Computed values

Q: What does LAK on r2SCAN geometries give for an O atom (bonded to 2 Ga and 1 Zn; 3.68 Å from the defect) at interstitial H (charge -1; as a hydroxyl; nearest metals Zn at 2.5 Å, In at 2.7 Å, In at 2.7 Å, Zn at 3.1 Å and In at 3.3 Å) in low-density non-crystalline InGaZnO₄ (mass density 5.24 g/cm³) (remark: such values missed their lab check; a learned potential made the glass; it may ionize in a larger cell; metals trap two of the electrons, and in HSE06 such forms are almost never as stable as charge +1; includes a lasting rearrangement of the glass)?
A: The nuclear quadrupole coupling constant C_Q of ¹⁷O is 4.84 MHz.